Q: What does r2SCANh give for triclinic Co8RuGe8Te7 (P1, triclinic)?
A: The E_form is 0.1 eV/atom.

Task: estimate the r²SCAN result for Sr2La2O5 (R-3m).
Answer: E_form -3.3 eV/atom

Q: What does r2SCAN+rVV10 give for tetragonal LiSmSe2 (lithium samarium selenide) (I41/amd, tetragonal)?
A: The E_form is -1.9 eV/atom.

Task: estimate the r2SCAN+rVV10 result for GaSiO3 (C2/c).
Answer: E_form -2.4 eV/atom

Task: estimate the r2SCAN+rVV10 result for Hf2Ag (I4/mcm).
Answer: E_form 0.1 eV/atom

Q: What does r²SCAN give for epsilon-vanadium oxyphosphate (Cc, monoclinic)?
A: The E_form is -2.4 eV/atom.
In experiments on VO(PO4) (phase not stated), the formation enthalpy is -1658.5 kJ/mol (298 K).

Q: What does r²SCAN give for hexagonal Li3LaPd2 intermetallic (P6/mmm, hexagonal)?
A: The E_form is -0.4 eV/atom.

Q: What does r²SCAN give for rhombohedral ZnCoFe4O8 (zinc cobalt iron oxide) (R3m, rhombohedral)?
A: The E_form is -1.6 eV/atom.

Q: What does r²SCAN give for orthorhombic La2Pd3In4 intermetallic (Pnma, orthorhombic)?
A: The E_form is -0.8 eV/atom.

Q: What does HSE06 give for ferric phosphate-II?
A: The E_form is -2.1 eV/atom.
Experiment gives FePO4 (heterosite, Pnma) a formation enthalpy of -299.6 kcal/mol, or -2.165 eV/atom.

Task: estimate the r2SCAN+rVV10 result for Nb5Al3 (I4/mcm).
Answer: E_form -0.3 eV/atom

Task: estimate the r²SCAN result for triclinic NaTbSi2O6 (P-1, triclinic).
Answer: E_form -3.2 eV/atom